First-principles data

| Crystal | Case | Theory | Calculated smallest valence-to-conduction band gap at the same k-point [eV] |
|---|---|---|---|
| Pt3TeS2Se3 | two-dimensional crystal | PBE0@PBE | 2.810 |